Simulation summary

Task: estimate the r²SCAN+rVV10 result for amorphous Si₀.₇₉Al₀.₂₁O₁.₉ (remark: a learned potential made the glass).
Answer: harmonic heat capacity at 500 K 0.978 J/(g K) and harmonic heat capacity at 600 K 1.04 J/(g K)

Task: estimate the r²SCAN+rVV10 result for amorphous Ge50Si20S30 (remark: a learned potential made the glass).
Answer: harmonic heat capacity at 500 K 0.462 J/(g K) and harmonic heat capacity at 600 K 0.468 J/(g K)

Q: What does r²SCAN give for amorphous Zr40Cu35Al15Ni10 (remark: a learned potential made the glass)?
A: The harmonic heat capacity at 500 K is 0.355 J/(g K) and the harmonic heat capacity at 600 K is 0.358 J/(g K).

Q: What does r²SCAN+rVV10 give for amorphous Te₀.₅₃Si₀.₄₇ (remark: a learned potential made the glass)?
A: The harmonic heat capacity at 500 K is 0.296 J/(g K) and the harmonic heat capacity at 600 K is 0.300 J/(g K).

Task: estimate the r²SCAN+rVV10 result for amorphous Zr79Si21 oxide (remark: a learned potential made the glass).
Answer: harmonic heat capacity at 100 K 0.188 J/(g K), harmonic heat capacity at 150 K 0.296 J/(g K), harmonic heat capacity at 200 K 0.381 J/(g K), harmonic heat capacity at 250 K 0.444 J/(g K), harmonic heat capacity at 300 K 0.492 J/(g K) and harmonic heat capacity at 400 K 0.555 J/(g K)

Q: What does r²SCAN+rVV10 give for amorphous silicon yttrium boron oxynitride (Y/(Si+Y+B) = 0.28, B/(Si+Y+B) = 0.14, N/(N+O) = 0.48) (remark: a learned potential made the glass)?
A: The harmonic heat capacity at 500 K is 0.756 J/(g K) and the harmonic heat capacity at 600 K is 0.803 J/(g K).

Q: What does r²SCAN+rVV10 give for amorphous Si₀.₆₈Ba₀.₁₆Al₀.₁P₀.₀₆O₁.₈₂ (remark: a learned potential made the glass)?
A: The harmonic heat capacity at 500 K is 0.756 J/(g K) and the harmonic heat capacity at 600 K is 0.802 J/(g K).

Task: estimate the r²SCAN+rVV10 result for amorphous Si49Se51 (remark: a learned potential made the glass).
Answer: harmonic heat capacity at 500 K 0.437 J/(g K) and harmonic heat capacity at 600 K 0.444 J/(g K)

Task: estimate the r²SCAN+rVV10 result for amorphous Si₀.₅₄B₀.₄Li₀.₀₆O₁.₇₁ (remark: a learned potential made the glass).
Answer: harmonic heat capacity at 500 K 1.07 J/(g K) and harmonic heat capacity at 600 K 1.16 J/(g K)

Task: estimate the r²SCAN result for amorphous Fe₀.₇₉B₀.₁₆C₀.₀₅ (remark: a learned potential made the glass).
Answer: harmonic heat capacity at 100 K 0.232 J/(g K), harmonic heat capacity at 150 K 0.333 J/(g K), harmonic heat capacity at 200 K 0.395 J/(g K), harmonic heat capacity at 250 K 0.434 J/(g K), harmonic heat capacity at 300 K 0.459 J/(g K) and harmonic heat capacity at 400 K 0.489 J/(g K)

Task: estimate the r²SCAN+rVV10 result for amorphous Hf₀.₆Mg₀.₂₃Ti₀.₁₂Si₀.₀₅O₁.₇₇ (remark: a learned potential made the glass).
Answer: harmonic heat capacity at 500 K 0.413 J/(g K) and harmonic heat capacity at 600 K 0.428 J/(g K)

Q: What does r²SCAN give for amorphous W50B40N10 (remark: a learned potential made the glass)?
A: The harmonic heat capacity at 500 K is 0.228 J/(g K) and the harmonic heat capacity at 600 K is 0.235 J/(g K).

Q: What does r²SCAN give for amorphous Co₀.₇₇B₀.₂₃ (remark: a learned potential made the glass)?
A: The harmonic heat capacity at 100 K is 0.220 J/(g K), the harmonic heat capacity at 150 K is 0.319 J/(g K), the harmonic heat capacity at 200 K is 0.379 J/(g K), the harmonic heat capacity at 250 K is 0.418 J/(g K), the harmonic heat capacity at 300 K is 0.444 J/(g K) and the harmonic heat capacity at 400 K is 0.474 J/(g K).

Task: estimate the r²SCAN+rVV10 result for amorphous aluminum boron oxynitride (B/(Al+B) = 0.47, N/(N+O) = 0.15) (remark: a learned potential made the glass).
Answer: harmonic heat capacity at 500 K 1.11 J/(g K) and harmonic heat capacity at 600 K 1.19 J/(g K)

Task: estimate the r²SCAN+rVV10 result for amorphous La₀.₈₈Si₀.₁₂O₁.₅₆ (remark: a learned potential made the glass).
Answer: harmonic heat capacity at 500 K 0.391 J/(g K) and harmonic heat capacity at 600 K 0.400 J/(g K)

Q: What does r²SCAN+rVV10 give for amorphous Ge30Ga25Sn25W20 oxide (remark: a learned potential made the glass)?
A: The harmonic heat capacity at 500 K is 0.480 J/(g K) and the harmonic heat capacity at 600 K is 0.499 J/(g K).

Task: estimate the r²SCAN+rVV10 result for amorphous N-Si (46 at.% Si, balance N, 2.994 g/cm3) (remark: a learned potential made the glass).
Answer: harmonic heat capacity at 100 K 0.158 J/(g K), harmonic heat capacity at 150 K 0.313 J/(g K), harmonic heat capacity at 200 K 0.458 J/(g K), harmonic heat capacity at 250 K 0.586 J/(g K), harmonic heat capacity at 300 K 0.692 J/(g K) and harmonic heat capacity at 400 K 0.850 J/(g K)

Task: estimate the r²SCAN result for amorphous Co₀.₆₈Nb₀.₁₈Fe₀.₁₄ (remark: a learned potential made the glass; some cells are partly ordered).
Answer: harmonic heat capacity at 500 K 0.375 J/(g K) and harmonic heat capacity at 600 K 0.379 J/(g K)

Task: estimate the r²SCAN+rVV10 result for amorphous Al55Si40B5 oxide (remark: a learned potential made the glass).
Answer: harmonic heat capacity at 100 K 0.250 J/(g K), harmonic heat capacity at 150 K 0.413 J/(g K), harmonic heat capacity at 200 K 0.554 J/(g K), harmonic heat capacity at 250 K 0.672 J/(g K), harmonic heat capacity at 300 K 0.768 J/(g K) and harmonic heat capacity at 400 K 0.910 J/(g K)

Task: estimate the r²SCAN+rVV10 result for amorphous Se₀.₇₉Si₀.₂₁ (remark: a learned potential made the glass).
Answer: harmonic heat capacity at 500 K 0.352 J/(g K) and harmonic heat capacity at 600 K 0.356 J/(g K)

Q: What does r²SCAN+rVV10 give for amorphous hafnium aluminum oxynitride (Al/(Hf+Al) = 0.41, N/(N+O) = 0.46) (remark: a learned potential made the glass)?
A: The harmonic heat capacity at 100 K is 0.121 J/(g K), the harmonic heat capacity at 150 K is 0.185 J/(g K), the harmonic heat capacity at 200 K is 0.239 J/(g K), the harmonic heat capacity at 250 K is 0.282 J/(g K), the harmonic heat capacity at 300 K is 0.315 J/(g K) and the harmonic heat capacity at 400 K is 0.359 J/(g K).

Q: What does r²SCAN+rVV10 give for amorphous Ge38Ga19Se43 (remark: a learned potential made the glass)?
A: The harmonic heat capacity at 500 K is 0.327 J/(g K) and the harmonic heat capacity at 600 K is 0.329 J/(g K).

Task: estimate the r²SCAN+rVV10 result for amorphous Te₀.₆₂Se₀.₃₃Ge₀.₀₅ (remark: a learned potential made the glass).
Answer: harmonic heat capacity at 500 K 0.227 J/(g K) and harmonic heat capacity at 600 K 0.228 J/(g K)

Task: estimate the r²SCAN+rVV10 result for amorphous silicon boron calcium oxynitride (B/(Si+B+Ca) = 0.23, Ca/(Si+B+Ca) = 0.07, N/(N+O) = 0.19) (remark: a learned potential made the glass; the cells have voids).
Answer: harmonic heat capacity at 500 K 0.999 J/(g K) and harmonic heat capacity at 600 K 1.07 J/(g K)

Task: estimate the r²SCAN+rVV10 result for amorphous Ta₀.₆Al₀.₂₄Ge₀.₁₆O₂.₁₈ (remark: a learned potential made the glass).
Answer: harmonic heat capacity at 100 K 0.143 J/(g K), harmonic heat capacity at 150 K 0.214 J/(g K), harmonic heat capacity at 200 K 0.271 J/(g K), harmonic heat capacity at 250 K 0.315 J/(g K), harmonic heat capacity at 300 K 0.349 J/(g K) and harmonic heat capacity at 400 K 0.396 J/(g K)

Q: What does r²SCAN give for amorphous Co₀.₆₁B₀.₃₄W₀.₀₅ (remark: a learned potential made the glass)?
A: The harmonic heat capacity at 500 K is 0.471 J/(g K) and the harmonic heat capacity at 600 K is 0.483 J/(g K).

Task: estimate the r²SCAN result for amorphous Fe₀.₆₄P₀.₂Ta₀.₁₆ (remark: a learned potential made the glass).
Answer: harmonic heat capacity at 100 K 0.189 J/(g K), harmonic heat capacity at 150 K 0.252 J/(g K), harmonic heat capacity at 200 K 0.287 J/(g K), harmonic heat capacity at 250 K 0.307 J/(g K), harmonic heat capacity at 300 K 0.319 J/(g K) and harmonic heat capacity at 400 K 0.333 J/(g K)

Q: What does r²SCAN+rVV10 give for amorphous Te₀.₄₉Se₀.₄₆Si₀.₀₅ (remark: a learned potential made the glass)?
A: The harmonic heat capacity at 500 K is 0.245 J/(g K) and the harmonic heat capacity at 600 K is 0.246 J/(g K).

Task: estimate the r²SCAN+rVV10 result for amorphous silicon aluminum oxynitride (Al/(Si+Al) = 0.27, N/(N+O) = 0.73) (remark: a learned potential made the glass).
Answer: harmonic heat capacity at 500 K 0.970 J/(g K) and harmonic heat capacity at 600 K 1.04 J/(g K)

Task: estimate the r²SCAN+rVV10 result for amorphous hafnium zirconium oxide (Zr/(Hf+Zr) = 0.11) (remark: a learned potential made the glass).
Answer: harmonic heat capacity at 500 K 0.333 J/(g K) and harmonic heat capacity at 600 K 0.344 J/(g K)

Q: What does r²SCAN give for amorphous Mo-B (40 at.% B, balance Mo) (remark: a learned potential made the glass)?
A: The harmonic heat capacity at 500 K is 0.368 J/(g K) and the harmonic heat capacity at 600 K is 0.378 J/(g K).

Task: estimate the r²SCAN+rVV10 result for amorphous Ti72Ta21Lu7 oxide (remark: a learned potential made the glass).
Answer: harmonic heat capacity at 100 K 0.180 J/(g K), harmonic heat capacity at 150 K 0.284 J/(g K), harmonic heat capacity at 200 K 0.366 J/(g K), harmonic heat capacity at 250 K 0.429 J/(g K), harmonic heat capacity at 300 K 0.475 J/(g K) and harmonic heat capacity at 400 K 0.536 J/(g K)